cristobalite-like germanium(IV) selenide in I$\bar{4}$2d, tetragonal, Ru$_\text{Ge}$ center by r2SCAN+rVV10 (remark: this charge state isn't settled) -> minimum Ru–Se interatomic distance in charge state -2 2.31 Å, Ru displacement from the ideal lattice site, charge state -2 0.62 Å